Calculated properties

Within r2SCAN, the (110) surface of Pb3SnS2Se2 (P4/mmm) (14.9 Å film) is found to have a theoretical direct gap Eg,dir of 0.495 eV. Within r²SCAN+SOC, a (001) slab of CaPdIn2 (No. 63) (t_film = 3.9 Å) (remark: doubtful: it includes the strain energy of another functional's geometry) is found to have an E_surf of 1.12 J/m². HfSn2SiO8 (No. 71) was studied in SevenNet-l3i5 (machine-learned potential), where its bulk modulus B0 equals 192 GPa. Within HSE06, the (11-20) surface of KPF6 (R-3) (11.0 Å film) (remark: doubtful) is found to have a theoretical bandgap of 9.57 eV. Within DD-RSH-CAM, substitutional Ag on the Ta site in trirutile NiTa2O6 (with 25% silver) (remark: doubtful) is found to have a theoretical largest spacing between adjacent energy levels near the Fermi level of 1.421 eV. The (110) surface of Heusler HfPd2Sn (Fm-3m) (11.5 Å film) was studied in HSE06, where its work function φ equals 4.30 eV. Within PBEsol, substitutional K on the Sr site (next to 1 Au and 2 Pd) in Sr8Pd5Au (No. 82) (1-in-16 replacement) (remark: doubtful) is found to have an energy of substitution of 1.09 eV. The (110) surface of Ca5Pd4Ag (P4/mmm) (5.0 Å film) was studied in r²SCAN+SOC, where its work function φ equals 2.77 eV. A (11-20) slab of Cs3RbK2Sb2 (No. 156) (t_film = 15.4 Å) was studied in sX-LDA, where its theoretical bandgap equals 0.17 eV. Substitutional Sn on the Sb site in SrCu2AsSb (No. 129) (1-in-8 replacement) was studied in PBEsol, where its density of states within about 0.4 eV of the Fermi energy equals 0.341 states/eV per atom. Within HSE06, the (110) surface of MgCd4O5 (I4/mmm) (9.3 Å film) is found to have an E_surf of 0.56 J/m². Within LAK, a neutral missing P atom (site 4 of 5) in a sheet of AsP5 (30-site supercell) is found to have a net μ_spin per cell of 1 Bohr magnetons and a max. atomic spin moment ms of 0.307 Bohr magnetons.